Q: What does Meep, on r²SCAN give for C49 TiSi2 (space group Cmcm) (gap: HSE06, wavelength: 193, period: 100, width: 30, height: 150)?
A: The wire-grid polarizer extinction ratio at 193 nm is 23.1 dB and the WGP transmission T (λ = 193 nm) is 41 %.

Q: What does Meep, on r²SCAN give for MnCoAl5 (space group P4/mmm)?
A: The wire-grid polarizer extinction ratio at 193 nm is 14.5 dB and the WGP transmission T (λ = 193 nm) is 33 %.

Q: What does Meep, on r²SCAN+rVV10 give for hexagonal SnGaTi4 (space group P-6m2)?
A: The wire-grid polarizer extinction ratio at 193 nm is 24.1 dB and the WGP transmission T (λ = 193 nm) is 30 %.

Q: What does Meep, on r²SCAN give for hexagonal SnGaAu (space group P-6m2)?
A: The wire-grid polarizer extinction ratio at 193 nm is 6.9 dB and the WGP transmission T (λ = 193 nm) is 24 %.

Q: What does Meep, on r²SCAN with the gap of HSE06 give for β-Si3N4 (space group P63/m)?
A: The wire-grid polarizer extinction ratio at 193 nm is 0.7 dB and the WGP transmission T (λ = 193 nm) is 94 %.

Q: What does Meep, on r²SCAN give for tetragonal Zn2PrGe2 (space group I4/mmm)?
A: The wire-grid polarizer extinction ratio at 193 nm is 12.2 dB and the WGP transmission T (λ = 193 nm) is 30 %.

Task: estimate the Meep, on r²SCAN+rVV10 result for tetragonal PdZr2Sb3 (space group P-4m2).
Answer: wire-grid polarizer extinction ratio at 193 nm 17.8 dB and WGP transmission T (λ = 193 nm) 30 %

Q: What does Meep, on r²SCAN give for V6RhSi (space group Pm-3)?
A: The wire-grid polarizer extinction ratio at 193 nm is 17.4 dB and the WGP transmission T (λ = 193 nm) is 32 %.

Q: What does Meep, on r²SCAN+rVV10 give for orthorhombic BiRhCa (space group Pnma)?
A: The wire-grid polarizer extinction ratio at 193 nm is 23.4 dB and the WGP transmission T (λ = 193 nm) is 28 %.